First-principles data

DFT-LDA gives monoclinic PdNiPt$_2$Ge$_4$ (P2$_1$, No. 4) (superlattice with 2/2 periodicity) an E$_{form}$ of -0.47 eV/atom.

DFT (PBE) gives orthorhombic PdPtGe$_2$ (Pmc2$_1$, No. 26) a ρ of 11.10 g/cc, a nearest-neighbor distance averaged over all atoms of 2.512 Å, a cell length a of 3.690 Å, a unit-cell parameter b of 6.247 Å, a c lattice constant of 5.800 Å and a Ge–neighbour distance averaged over the 8 closest atoms of 2.715 Å.

PBE+D3(BJ) predicts that trigonal WNbSe$_2$Te$_2$ (P3m1, No. 156) (remark: doubtful) has a density of electronic states g(E) within roughly 0.4 eV on either side of the Fermi level of 0.453 states/eV per atom.

PBE+D3(BJ) predicts that a sheet of Al2PbGeI2 has a computed band gap E$_g$ of 0.00 eV.

DFT (PBEsol) gives cubic Bi$_3$Th (Pm$\bar{3}$m, No. 221) an E$_{form}$ of -0.40 eV/atom.

rev-vdW-DF2 predicts that a two-dimensional crystal of WSeTe (2L, parallel, top-layer Se over bottom-layer Te) (remark: doubtful) has an ionization energy of 4.25 eV.

DFT (PBEsol) gives ScInB2O6 (R-3) (1 + 1 superlattice) a computed band gap E$_g$ of 4.08 eV.

DFT-LDA predicts that a two-dimensional crystal of GeBi$_2$Te$_4$ (two stacked monolayers, same orientation, tellurium above deeper-lying tellurium) has a computed direct band gap of 0.572 eV.

r²SCAN+D3(BJ) predicts that orthorhombic WSiGe (Cmme, No. 67) (superlattice with 2/2 periodicity) has an E$_{form}$ of -0.13 eV/atom.

r2SCAN meta-GGA predicts that LiBiTi2O6 (R3) has a cell length a of 5.383 Å, a c lattice constant of 13.68 Å, a ρ of 5.913 g/cc, a nearest-neighbor distance averaged over all atoms of 1.931 Å and a Ti–neighbour distance averaged over the 3 closest atoms of 1.858 Å.

DFT (PBE) predicts that tetragonal Co$_2$Mg$_2$N (P4/mmm, No. 123) (remark: not the ground state) has an E$_{form}$ of -0.02 eV/atom.

HSE06@PBE gives monoclinic ordered Ga$_{0.5}$Al$_{0.5}$Sb (Cm, No. 8) a computed band gap E$_g$ of 1.18 eV.

DFT-LDA predicts that cubic Zn$_3$Na$_2$Te$_4$ (P$\bar{4}$3m, No. 215) has an average volume per atom of 28.3 Å³ per atom.

r²SCAN+rVV10 predicts that monoclinic ordered SnS$_{0.25}$Se$_{0.25}$Te$_{0.5}$ (Pm, No. 6) has an average volume per atom of 29.3 Å³ per atom.

DFT (PBEsol) predicts that monoclinic MoReW$_6$ (P2/m, No. 10) (superlattice with 2/2 periodicity) has a ρ of 18.54 g/cc, a nearest-neighbor distance averaged over all atoms of 2.710 Å, a cell length a of 2.722 Å, a unit-cell parameter b of 4.444 Å, a c lattice constant of 20.53 Å and a conventional-cell β of 92.53 °.

DFT-LDA predicts that orthorhombic ordered Hf$_{0.25}$Zr$_{0.25}$Ti$_{0.5}$Ge (Pmm2, No. 25) (superlattice with 1/1 periodicity) has a density of electronic states g(E) within roughly 0.4 eV on either side of the Fermi level of 0.498 states/eV per atom.